| compound | space group | method | result |
|---|---|---|---|
| NdPtIn | P-62m | r²SCAN | reflectance (450 nm) 48 %; reflectance (550 nm) 52 %; reflectance (633 nm) 51 %; reflectance (650 nm) 51 % |
| Ba2PaSb3 | C2/m | r²SCAN+rVV10 | computed least direct gap 0.93 eV; computed band gap with spin-orbit coupling 0.74 eV |
| RbCdCl3 | Pnma | r²SCAN+rVV10 | bulk over shear modulus 2.06; longitudinal sound speed 3.31 km/s; transverse sound speed 1.80 km/s; mean sound speed 2.01 km/s; Debye temperature 200 K; minimum lattice thermal conductivity 0.43 W/(m K) |
| HfTaV2Ge2 | P4mm | r²SCAN | absorption of a small sphere in water (400 to 700 nm) 13 μm²/μm³; absorption of a small sphere in water (700 to 1350 nm) 4.7 μm²/μm³ |
| NiRhBO5 | P-1 | r²SCAN+U | states at the Fermi level per eV per atom of its element (Ni 3d) 0.16; states at the Fermi level per eV per atom of its element (Rh 4d) 0.64; states at the Fermi level per eV per atom of its element (B 2p) 0.009; states at the Fermi level per eV per atom of its element (O 2p) 0.23 |
| CsFeBr4 | Pnma | r²SCAN+U+rVV10 | computed least direct gap 2.31 eV |
| CsVOCl4 | C2 | r²SCAN+rVV10 | electrons per atom (filled shells, Cs 5p) 6.0; band centre from the valence band top (filled shells, Cs 5p) -6.03 eV; electrons per atom (filled shells, V 3d) 3.1; band centre from the valence band top (filled shells, V 3d) -3.38 eV; electrons per atom (filled shells, O 2p) 4.4; band centre from the valence band top (filled shells, O 2p) -3.45 eV |
| WBe22 | Fd-3m | r²SCAN | reflectance (450 nm) 49 %; reflectance (550 nm) 59 %; reflectance (633 nm) 59 %; reflectance (650 nm) 57 % |
| K2SrInAs2 | Pmc21 | r²SCAN+rVV10 | electrons per atom (filled shells, K 3p) 6.0; band centre from the Fermi level (filled shells, K 3p) -15.68 eV; electrons per atom (filled shells, In 5s) 1.3; band centre from the Fermi level (filled shells, In 5s) -5.75 eV; electrons per atom (filled shells, In 5p) 2.0; electrons per atom (filled shells, As 4s) 1.7 |
| NaCm(CO3)2 | Pmc21 | HSE | computed band gap 6.3 eV |
| LaZr2Co2 | I4/mmm | r²SCAN | largest spin moment within a sphere 0.57 μB |
| LaPdSbO6 | P312 | r²SCAN | electron mass (in the ab plane) 1.8 m_e; electron mass (along c) 7.5 m_e |